At the HISS+SOC level, YBiS2Se in P2/m shows a computed band gap of 1.7 eV.
According to HSEsol, Bi2Sb2SeTe5 in No. 12 has a computed band gap of 0.4 eV.
At the BEEF-vdW level, Ta2ZnAl in No. 38 (under biaxial strain of +3% in the (001) plane, other dimensions fixed) shows a computed band gap of 0.0 eV.
According to HSE06, Ga2InNSb2 in No. 44 has a computed band gap of 0.0 eV.
At the HISS level, CsZnBiBr6 in No. 149 shows a computed band gap of 4.6 eV.
According to DD-r2SCANH, Ca6GeO8 in Fm-3m has a computed band gap of 5.5 eV.
At the HSE06 level, Mg3ZnGa2Al3 in P-62m shows a computed band gap of 0.0 eV.
According to HSE12+SOC, MoIr5Al4 in No. 123 has a computed band gap of 0.0 eV.
According to DD-RSH-CAM, HfSi3C4 in No. 115 (cell parameters taken from TiSi3C4) has a computed band gap of 1.4 eV.
According to HSE06, ScMoB2 in No. 38 has a computed band gap of 0.0 eV.
At the r2SCAN+D3(BJ)+SOC level, brownmillerite Sr2In2O5 in Ima2 (+1.6% uniaxial strain along [100]) shows a computed band gap of 1.4 eV.
According to LAK, PbO2 in No. 12 (remark: doubtful: the gap is so narrow that the bands may be crossed or inverted) has a computed band gap of 0.1 eV. Experimentally, PbO2 (β, P42/mnm) has an optical gap of 1.7 eV.
According to HISS, HfZrMoZn in No. 99 has a computed band gap of 0.0 eV.
According to r2SCAN, BaRhO6I in P312 (+6.75% shear strain between [11-20] and [0001]) has a computed band gap of 2.1 eV.
According to HSE06, MgIn2SeS3 in P1 has a computed band gap of 2.8 eV.
According to r2SCAN, Ru3Rh2Al5 in No. 10 (cell parameters taken from Ru3Ni2Al5) has a computed band gap of 0.0 eV.
At the r2SCAN level, IrPt in Pm-3m shows a computed band gap of 0.0 eV.
At the HSE06 level, RbCsAg3AuP2 in No. 8 shows a computed band gap of 1.5 eV.
At the HSE06 level, MgPtZn in No. 6 shows a computed band gap of 0.0 eV.
According to HSE12s, Hf3ZrCN3 in No. 221 has a computed band gap of 0.0 eV.
According to HSE06, YMn2Ga2 in No. 139 (remark: not the ground state) has a computed band gap of 0.0 eV.
According to HSE06+D3(BJ), As2S3 in No. 62 has a computed band gap of 1.7 eV. Measurements on As2S3 (amorphous) find an optical gap of 2.35 eV.
According to SCAN0, NaCl-type CdS has a computed band gap of 2.2 eV. Experiment gives CdS (hexagonal, P63mc) a band gap of 2.42 eV.
According to LDA, BaZnPt2O6 in No. 38 has a computed band gap of 0.7 eV.